Simulation summary

formula; space group; system; method; remark; result
monoclinic C6H5NO3; #11; P = 2 GPa; LDA; -; m_h* (harmonic average over directions) 2.119 m_0
rhombohedral Ti2YLiO6; #146; +0.5% uniaxial deformation along [11-20]; HSE06; doubtful; m_h* (harmonic average over directions) 6.318 m_0
Ga4Al4Se7S; P3m1; +1.5% biaxial strain in the (0001) plane; rVV10; -; "m_h* (harmonic average over directions) 0.177 m_0; total energy per atom referenced to zero strain 3.653 meV/atom; mean in-plane normal stress in the tension-positive convention 1.505 GPa"
triclinic C5H10N10O2; #2; -; LDA; doubtful; m_h* (harmonic average over directions) 4.659 m_0
CaIn2Se4; P-42m; -; r2SCAN; doubtful; m_h* (harmonic average over directions) 1.741 m_0
Si2H2Cl4; P21/c; +1.5% uniaxial strain along [001], other dimensions held; rVV10; doubtful; m_h* (harmonic average over directions) 2.726 m_0
monoclinic SnBa2Se2S2; #11; -; PBEsol; doubtful; m_h* (harmonic average over directions) 0.387 m_0
monoclinic PbSnCaSrTe4; #10; -; PBEsol; -; m_h* (harmonic average over directions) 0.263 m_0
tetragonal Sn3MgO4; #107; lattice parameters set to CdSn3O4 values; r²SCAN+D3(BJ); -; m_h* (harmonic average over directions) 1.166 m_0
Cs4Li2PBi; Amm2; -; WC; doubtful; m_h* (harmonic average over directions) 1.368 m_0
C6H3I2NO3; P-1; -; rVV10; -; m_h* (harmonic average over directions) 1.221 m_0
trigonal Ac2SeTeF2; #164; -; r²SCAN+rVV10; -; m_h* (harmonic average over directions) 0.530 m_0
Ba2SrZr3O9; Cmm2; -; vdW-DF-C09; doubtful; m_h* (harmonic average over directions) 1.201 m_0
BeCd6Te7; R3; -; r²SCAN-L; -; m_h* (harmonic average over directions) 0.246 m_0
H6SeSBr2; R3m; -1% biaxial strain in the (0001) plane; r²SCAN+D3(BJ); doubtful: it relaxed to a cell whose proportions differ from the given one's by over 8%; "m_h* (harmonic average over directions) 0.773 m_0; total energy per atom referenced to zero strain 0.337 meV/atom; mean in-plane normal stress in the tension-positive convention -0.343 GPa"
alpha-N; Pa-3; +1.5% shear strain between [001] and [110]; HSE06+D3(BJ); doubtful; m_h* (harmonic average over directions) 8.635 m_0